First-principles data

monoclinic Zr$_2$Nb$_2$C$_3$ in C2/m was studied in phonons alone in r²SCAN, at 300 K, where its electron mean free path at 300 K equals 9.4 nm and its phonon-limited electrical resistivity at 300 K equals 20.34 uOhm cm.

Experiment gives ScAlO3 (perovskite, Pnma) a density of 4.28 g/cm³. rhombohedral ScAlO$_3$ in R$\bar{3}$ was studied in DFT-r2SCAN, where its ρ equals 3.97 g/cm³, its formation energy with respect to competing phases equals 70 meV/atom and its cohesive energy of the solid equals 6.74 eV atom⁻¹.

Within DFT-r2SCAN, the orthorhombic BiReO$_4$ (041) surface in Cmcm is found to have an electron work function of 4.06 eV.

Measurements on ZnTe (F-43m) find a density of 5.636 g/cm³ (cubic, single crystal, 298 K). Within DFT-r2SCAN, zinc-blende ZnTe is found to have a ρ of 5.58 g/cm³ and a formation energy with respect to competing phases of -402 meV/atom.